DFT results

The (100) surface plane of zirconium titanium silicide ZrTiSi$_4$ (No. 51) (thickness t = 7.2 Å) was studied in MS0, where its density of states N(E) averaged over approximately E$_F$ ± 0.2 eV equals 0.375 states/eV per atom. Within r2SCAN, the neutral Sn$_{Zn}$ defect in Ca-Zn-Sn compound Ca$_2$ZnSn (No. 123) (32 atoms/cell) is found to have a mean outward relaxation of the nearest neighbours around the defect of 0.028 Å and a max. displacement of host atoms of 0.100 Å. Within PBEsol, the neutral V$_{Ag}$ defect in AgC$_2$N$_2$H$_4$S (No. 2) (60 atoms/cell) is found to have a mean outward relaxation of the nearest neighbours around the defect of 0.131 Å and a max. displacement of host atoms of 0.492 Å. Within r2SCAN, C substituting for N (next to 3 Ca, 2 Hf and 1 Ta) in Ca2HfTaN4 (P2/m) (1 in 16) is found to have a density of states N(E) averaged over approximately E$_F$ ± 0.4 eV of 0.166 states/eV per atom. Within AM05, the lanthanum uranium tungsten boride LaUW$_2$B$_8$ (No. 38) is found to have a magnetization M of 0.02 Bohr magnetons per atom. Ta$_6$C$_5$N (No. 38) was studied in PBEsol, where its density of states N(E) averaged over approximately E$_F$ ± 0.4 eV equals 0.471 states/eV per atom and its mixing enthalpy with respect to P$\bar{6}$2m TaN and P$\bar{6}$2m TaC equals -20.47 meV atom⁻¹. The Rh$_{Sn}$ defect in zeta′-SnAu$_5$ (Rh doping level: 12.5%) was studied in r2SCAN, where its density of states N(E) averaged over approximately E$_F$ ± 0.4 eV equals 0.328 states/eV per atom. Within r2SCAN, the C$_{N}$ defect (site 2 of 4) in Ga$_5$N$_4$As (No. 160) (substituted fraction x = 1/16) (remark: doubtful) is found to have a substitution energy of 1.17 eV. In substituting for Mg in SrCa2MgAu4 (R-3m) (1 in 4) was studied in AM05, where its density of states N(E) averaged over approximately E$_F$ ± 0.4 eV equals 0.493 states/eV per atom. Within PBEsol, the Na$_{Ga}$ defect in gallium(III) antimonide-I (substituted fraction x = 1/16) is found to have a substitution energy of 1.54 eV. Within N12, Fe substituting for Rh in HfRhCoIn (I-4m2) (1 in 8) (remark: doubtful) is found to have a density of states N(E) averaged over approximately E$_F$ ± 0.4 eV of 0.587 states/eV per atom, a spin polarization P close to the Fermi level of 3.35 %, a total magnetic moment per cell of 0.480 Bohr magnetons and a largest local magnetic moment (spin contribution) of 0.893 Bohr magnetons. Pt substituting for Co in D019 WCo3 (P63/mmc) (1 in 18) was studied in r2SCAN (remark: doubtful: it includes the strain energy of another functional's geometry), where its substitution energy equals -0.36 eV. Within r2SCAN, the neutral V$_{Zn}$ defect (site 1 of 5) in Zn$_5$MgS$_5$Se (No. 8) (36-atom supercell, referenced to the pure elements) is found to have a formation energy E$_f$ of 4.25 eV. Within HSE06, the neutral V$_{Cd}$ defect (site 2 of 5) in Cd$_5$PbS$_2$Se$_4$ (No. 8) (36-atom supercell, referenced to the pure elements) (remark: doubtful: it includes the strain energy of another functional's geometry) is found to have a formation energy E$_f$ of 2.22 eV. The neutral N$_{i}$ defect in titanium(II) telluride (No. 129) (32 atoms/cell) was studied in HSE06+D3(BJ), where its density of states N(E) averaged over approximately E$_F$ ± 0.4 eV equals 0.440 states/eV per atom. the titanium molybdenum sulfide TiMo$_2$S$_6$ (No. 8) was studied in PET-OMAD-S (machine-learned potential) (remark: doubtful: it includes the strain energy of another functional's geometry), where its ΔE$_f$ equals -1.04 eV/atom. the Mg-Y-Ir-Zn compound Mg$_3$Y$_3$IrZn$_2$ (No. 189) was studied in PET-MAD-S 1.6 (machine-learned potential) (remark: without LO-TO splitting), where its highest Γ-point phonon frequency equals 286 cm-1. The (100) surface of ScTiN (Pnma) (10.6 Å film) was studied in HSE06 (remark: doubtful: the cells may differ in a second way, such as a distortion that only some of them made, so their differences needn't come from the stated change), where its electron work function equals 3.33 eV. The C$_{N}$ defect in cesium bismuth nitride CsBiN (No. 12) (substituted fraction x = 1/8) was studied in LDA, where its density of states N(E) averaged over approximately E$_F$ ± 0.4 eV equals 0.546 states/eV per atom. A thin (101)-oriented layer of Ag-In compound Ag$_2$In (around 8 Å thick, {610} surface in the parent cubic setting, substitutional Bi on the outermost In sites) was studied in HISS, where its calculated band gap E$_g$ equals 0.00 eV. Fe4Co8InGa3 (Pm-3m) was studied in r2SCAN, where its ΔE$_f$ equals -0.19 eV/atom. The (010) surface of Rh5Si3 (Pbam) (5.1 Å film) was studied in OFR2, where its calculated band gap E$_g$ equals 0.00 eV. The (001) surface plane of francium rubidium bromide Fr$_4$RbBr$_5$ (No. 71) (thickness t = 12.8 Å) was studied in optPBE-vdW (remark: doubtful: it includes the strain energy of another functional's geometry), where its γ$_{surf}$ equals 0.26 J m-2. Within HSE06, the neutral V$_{Ge}$ defect in lutetium digermanate (No. 12) (33 atoms/cell) is found to have a calculated HOMO-LUMO energy gap ΔE$_{HL}$ of 2.880 eV, a total magnetic moment per cell of 4 Bohr magnetons and a largest local magnetic moment (spin contribution) of 0.905 Bohr magnetons. TiCoNi2 (P4/mmm) was studied in r2SCAN, where its density of states N(E) averaged over approximately E$_F$ ± 0.4 eV equals 0.431 states/eV per atom, its spin polarization P close to the Fermi level equals -79.02 % and its largest local magnetic moment (spin contribution) equals 0.940 Bohr magnetons. Within HSE03, the (010) surface of TiSi2C3 (Imm2) (9.6 Å film) is found to have an ionisation energy of 5.93 eV. The Sb$_{As}$ defect in Ga$_3$InP$_3$As (No. 160) (substituted fraction x = 1/4) was studied in r2SCAN+rVV10, where its substitution energy equals 1.16 eV. Within r2SCAN+rVV10, Sn2TeSeO10 (C2) is found to have a mixing enthalpy with respect to C2/c SnSeO$_5$ and C2/c SnTeO$_5$ of 7.970 meV atom⁻¹. a (11$\bar{2}$0)-oriented GaBAs$_2$ surface (No. 156) (thickness t = 7.3 Å) was studied in HSE06, where its γ$_{surf}$ equals 0.42 J m-2. The (110) surface plane of Ti-Co-Ni-Zn compound TiCoNiZn (No. 216) (thickness t = 10.2 Å) was studied in HISS (remark: doubtful: it includes the strain energy of another functional's geometry), where its γ$_{surf}$ equals 2.10 J m-2. Within mBEEF, Ti substituting for Si in Co3Si (P63/mmc) (1 in 6) is found to have a substitution energy of 0.44 eV. The P$_{Te}$ defect (site 2 of 7) in Sn$_3$Ge$_5$SeTe$_7$ (No. 1) (substituted fraction x = 1/14) was studied in PBEsol (remark: doubtful), where its substitution energy equals 0.45 eV.